Simulation summary

the CsRbGa2S4(100) surface [C2, no. 5] (t_film = 14.1 Å) was studied in PBE+D4 (remark: doubtful: it includes the strain energy of another functional's geometry), where its surface energy equals 0.25 J/m2.
the Ta2VC3(001) surface [Immm, no. 71] (t_film = 18.6 Å) was studied in DFT-r2SCAN (remark: doubtful: it includes the strain energy of another functional's geometry), where its surface energy equals 3.61 J/m2.
Measurements on GaP (zinc-blende, F-43m) find a surface energy of 1.9 J/m² ((110) face). Within MACE-MPA-0+D3(BJ) (machine-learned potential), the wurtzite gallium phosphide(11-20) surface [P6_3mc, no. 186] (t_film = 3.9 Å) is found to have a surface energy of 0.89 J/m2.
Within DFT-r2SCAN, the (10-11) surface of ilmenite-type NaNbO3 [R-3] (4.5 Å film) (remark: doubtful: it includes the strain energy of another functional's geometry) is found to have a surface energy of 0.69 J/m2.
The (010) facet of NiSi (nickel monosilicide) [Pmmn, no. 59] (t_film = 8.2 Å) was studied in DFT-PBEsol, where its surface energy equals 1.91 J/m2.
In the lab, Ag (Fm-3m) shows a mean surface energy of 1.13 J/m² (solid-vapor interface). the hcp silver(11-20) surface (t_film = 7.3 Å) was studied in WC (remark: doubtful: it includes the strain energy of another functional's geometry), where its surface energy equals 1.10 J/m2.
the CoNiB(010) surface [Ima2, no. 46] (t_film = 9.8 Å) was studied in PET-OMat-S (machine-learned potential), where its surface energy equals 2.88 J/m2.
The (0001) facet of Te (tellurium) [P3_121, no. 152] (t_film = 6.0 Å) was studied in DFT (LDA), where its surface energy equals 0.30 J/m2.
the ZrNiSi2(100) surface [Pmn2_1, no. 31] (t_film = 7.7 Å) was studied in PET-OMat-S (machine-learned potential), where its surface energy equals 1.38 J/m2.
the TlSbPBr(11-20) surface [R3m, no. 160] (t_film = 7.9 Å) was studied in DFT-PBEsol, where its surface energy equals 0.22 J/m2.
Within rigid-ion Morse (force field), the rutile tin dioxide(100) surface (t_film = 9.5 Å) is found to have a surface energy of 2.20 J/m2.
In experiments on ZrO2 (tetragonal, P42/nmc), the mean surface energy is 0.9 J/m² (nanostructure, surface enthalpy, nanocrystalline samples, area from XRD crystallite size, oxide melt solution calorimetry). the tetragonal zirconia(100) surface (t_film = 7.2 Å) was studied in DFT-PBEsol (remark: doubtful: it includes the strain energy of another functional's geometry), where its surface energy equals 1.06 J/m2.
the CsRb3(110) surface [Fm-3m, no. 225] (t_film = 12.0 Å) was studied in DFT-PBEsol, where its surface energy equals 0.09 J/m2.
the HfZr2N3(001) surface [I4/mmm, no. 139] (t_film = 13.8 Å) was studied in DFT-r2SCAN (remark: doubtful: it includes the strain energy of another functional's geometry), where its surface energy equals 1.70 J/m2.
the hexagonal close-packed rhodium(0001) surface (t_film = 10.8 Å) was studied in DFT (LDA) (remark: doubtful: it includes the strain energy of another functional's geometry), where its surface energy equals 2.53 J/m2.
In experiments on Sn (I41/amd), the mean surface energy is 0.68 J/m² (at the melting point). Within DFT-PBEsol, the (110) facet of white tin (tin) (t_film = 10.3 Å) is found to have a surface energy of 0.63 J/m2.
Within SevenNet-0 (machine-learned potential), the SnCdTe2(11-20) surface [R-3m, no. 166] (t_film = 8.6 Å) is found to have a surface energy of 0.10 J/m2.
Within MACE-MPA-0 (machine-learned potential), the Sr2ZrTiO6(100) surface [I4/m, no. 87] (t_film = 8.5 Å) is found to have a surface energy of 0.95 J/m2.
Within DFT-r2SCAN, the (110) facet of CuP2 (copper diphosphide) [P2_1/c, no. 14] (t_film = 7.1 Å) is found to have a surface energy of 0.80 J/m2.
the B20 manganese monosilicide(001) surface (t_film = 9.0 Å) was studied in PET-OMat-S (machine-learned potential), where its surface energy equals 2.07 J/m2.
the TaNbAsP(010) surface [Pc, no. 7] (t_film = 9.6 Å) was studied in BLYP (remark: doubtful: it includes the strain energy of another functional's geometry), where its surface energy equals 1.33 J/m2.
Within DFT-PBE, the Fe2CoCu(110) surface [Pmmm, no. 47] (t_film = 8.3 Å) is found to have a surface energy of 1.98 J/m2.
the Cd2SSe(11-20) surface [P3m1, no. 156] (t_film = 4.2 Å) was studied in DFT (LDA), where its surface energy equals 0.40 J/m2.
Within DFT-PBEsol, the In3AsSb2(11-20) surface [P3m1, no. 156] (t_film = 9.0 Å) is found to have a surface energy of 0.43 J/m2.